First-principles data

formula  space group  case  theory  remark  result
K2NiF4-type Ca2O4Si  I4/mmm, #139  nickel-for-calcium substitution (Ni_Ca), 25% Ni doping  GGA-PBEsol  -  net spin moment of the cell 2 μB; largest spin moment on one atom 1.437 μB
SSe5Zr3  P31m, #157  two-dimensional crystal, 2-layer-thick film  rev-vdW-DF2  -  computed smallest direct gap 1.117 eV
In4Al3Sb7  Cm  Ge substituting for Sb (site 5 of 7), 1 in 21  GGA-PBEsol  doubtful  substitution energy 0.57 eV
Ir3Mg2Zn6  -  film, in (100) orientation,, approximately 9 Å thick, indexed in the ordered unit cell, with Cd on the outermost Mg sites  BEEF-vdW  -  work function 4.38 eV